Rb2KAs (No. 194) (-0.5% (0001) biaxial strain) was studied in GGA-PBEsol, where its N(E) within ~0.2 eV of EF equals 0.551 states/eV per atom, its energy difference ΔE with respect to the unstrained lattice equals 0.224 meV atom⁻¹ and its average in-plane stress (tensile positive) equals -0.161 GPa.

Sr2Cu3O5 (No. 65) (+1% (010) biaxial strain) was studied in GGA-PBEsol, where its N(E) within ~0.2 eV of EF equals 0.319 states/eV per atom, its energy difference ΔE with respect to the unstrained lattice equals 1.277 meV atom⁻¹ and its average in-plane stress (tensile positive) equals 1.607 GPa.

Within HSE06 hybrid DFT, MoCr4Al (No. 216) (-0.75% strain applied along the [110] axis) is found to have a N(E) within ~0.2 eV of EF of 0.393 states/eV per atom, an energy difference ΔE with respect to the unstrained lattice of 0.712 meV atom⁻¹ and an axial stress under uniaxial loading (tensile positive) of -2.404 GPa.

Within TM, NbCo2Ag (Fm-3m) is found to have a N(E) within ~0.2 eV of EF of 0.433 states/eV per atom and a mean carrier speed at the Fermi energy of 3.169 10⁵ m/s.

Within HSE06 hybrid DFT, RhAg6 (No. 139) is found to have a N(E) within ~0.2 eV of EF of 0.308 states/eV per atom, a spin polarization near EF of -23.74 % and a largest local spin magnetic moment μ_spin of 0.851 μB.

Within optB88-vdW, Ti6PtIn (No. 200) is found to have a N(E) within ~0.2 eV of EF of 1.268 states/eV per atom.

Within HSE06 hybrid DFT, TaMoC2 (No. 187) (+2.25% shear deformation between [0001] and [11-20]) is found to have a N(E) within ~0.2 eV of EF of 0.368 states/eV per atom and a mean carrier speed at the Fermi energy of 5.027 10⁵ m/s.

Hf2TiCrN4 (No. 25) (-1.6% (100) biaxial strain) was studied in DFT-LDA, where its N(E) within ~0.2 eV of EF equals 0.405 states/eV per atom, its spin polarization near EF equals 3.53 % and its largest local spin magnetic moment μ_spin equals 1.654 μB.